Computed values

- wurtzite AlN, antimony substituting for nitrogen (Sb_N), net magnetization 0 μB (q = +4), 1 μB (q = +3), metastable geometry for q = +3: HSE06 (remark: one charge is never the lowest (negative U); the spin is unsure; a lower electronic state was found; an unsure charge correction; such values missed their lab check) emission width at 0 K (electron capture at charge +4) 0.51 eV
- diamond cubic Si, tellurium–bismuth defect pair (Te_Si–Bi_Si), total magnetization (μB): 0 for q = +3, 1 for q = +2: HISS (remark: one charge is never the lowest (negative U); the pair isn't bound at some charges; such values missed their lab check) emission width at 0 K (electron capture at charge +3) 0.09 eV